DFT results

CoNi3Al4 (space group Im-3m) by PBE (remark: doubtful: it includes the strain energy of another functional's geometry) → formation energy referenced to the Pm-3m phases of NiAl and CoAl 11.31 meV atom⁻¹